Simulation summary

| compound | space group | case | functional | remark | semilocal electron affinity [eV] | semilocal ionisation energy [eV] |
|---|---|---|---|---|---|---|
| Ag2ZnGeTe3S | Cm | (11-1) surface | r2SCAN+rVV10 | - | 4.87 | 5.00 |
| AgMg2GaSe4 | I-42m | (110) surface | DFT-r2SCAN | - | 4.18 | 6.17 |
| BaSrO2 | R-3m | (10-14) surface | DFT-r2SCAN | - | 0.59 | 3.61 |
| GaInTe3 (010) surface | Cc, no. 9 | - | r2SCAN+rVV10 | - | 4.07 | 5.03 |
| Ga2MgSiN4 (110) surface | Pmn2_1, no. 31 | - | r2SCAN+rVV10 | about 0.7 eV more on a face of like energy | 1.94 | 5.55 |
| Al2SrSb2O7 (0001) surface | R32, no. 155 | - | r2SCAN+rVV10 | about 0.9 eV more on a face of like energy | 1.46 | 5.10 |
| BeZn2O3 (100) surface | Imm2, no. 44 | - | r2SCAN+rVV10 | - | 3.86 | 6.15 |
| Rb2AgBiCl6 | Fm-3m | (110) surface | r2SCAN+rVV10 | about 1.2 eV less on a face of like energy; the crystal distorts in a learned potential | 3.79 | 5.89 |
| SnAu2SrSe4 (001) surface | I222, no. 23 | - | r2SCAN+rVV10 | the crystal distorts in a learned potential | 4.67 | 5.48 |
| In2Te2Se (010) surface | Cc, no. 9 | - | r2SCAN+rVV10 | - | 4.16 | 5.46 |
| CdIn4As4Se | R3m | (01-120) surface | r2SCAN+rVV10 | - | 4.97 | 5.10 |
| two-layer pseudowollastonite (monocalcium silicate) | C2/c, no. 15 | (10-1)-oriented surface | DFT-r2SCAN | - | 2.26 | 7.71 |